First-principles data

PBE gives a (112̄0) slab of AlGaMgO₄ (R3m, no. 160) (7.9 Å film) an electron affinity of 3.43 eV.
r2SCAN gives Hf substituting for Ti in Zr3Ti2Si3 (P63/mcm) (12.5% Hf) a lattice constant a of 7.812 Å, a lattice constant c of 5.354 Å, a mean distance from the doped site to its 8 nearest neighbours of 2.767 Å and a change in volume per atom of 0.987 %.